β-trisilicon tetranitride, O_i–O_N pair, charge 0, spin 1/2, on the N site with 3 Si at a mean 1.73 Å, about Cs symmetry, nucleus: N with 3 Si at 1.74 Å, 2.63 Å from the atom with the most spin
functional: HSE06 hybrid DFT
¹⁴N isotropic hyperfine coupling constant: 0.38 MHz
dipolar hyperfine coupling T of ¹⁴N (A∥ = A_iso + 2T): 0.94 MHz
¹⁴N nuclear quadrupole coupling constant: -2.65 MHz
EFG asymmetry parameter η: 0.05
net spin within the atom's Voronoi cell: 0.012 electrons
spin-up minus spin-down p occupation in the atom's PAW sphere: 0.009 electrons

wurtzite GaN in P63mc, As on N's site, charge +1, spin 1/2, about C1 symmetry, nucleus: N with 4 Ga at 1.91 to 1.97 Å, 3.23 Å from the atom with the most spin
functional: r²SCAN on HSE06 geometries
remark: in a test radical the isotropic part was over 25% off the all-electron value
¹⁴N isotropic hyperfine coupling constant: 9.61 MHz
dipolar hyperfine coupling T of ¹⁴N (A∥ = A_iso + 2T): 4.96 MHz